We ran transition-state theory on r²SCAN+rVV10 (no better than guessing on published processes) on the initial uptake of (cyclopentadienyl)tris(dimethylamido)hafnium after the inhibitor diethyl sulfide (100 Pa; a layer with a one-molecule gap in each cell wherever it stays) on clean (0001) surface of ruthenium in comparison with amorphous HfO2 bearing 6.7 OH per square nanometer (10 Pa precursor partial pressure) (remark: this method missed its lab check on sticking probabilities; first steps on ideal surfaces, not a film's selectivity; one patch of a glass that a learned potential made; this approach missed its lab check on selectivity; uptake on Ru(0001) is rough) and found that its log10 of the uptake rate on Ru(0001) over that on HfO2 (150 °C) is 0.0, its log10 of the uptake rate on Ru(0001) over that on HfO2 (250 °C) is 0.0 and its log10 of the uptake rate on Ru(0001) over that on HfO2 (350 °C) is -0.6.